First-principles data

Within r2SCAN+rVV10, hexafluoroacetylacetone (enol) adsorbed on Co(0001), with a full layer of H in fcc hollows (associative (non-dissociative) adsorption at 1.19 nm⁻²) is found to have a closest nonbonded contact between adsorbate F and surface Co of 3.36 Å.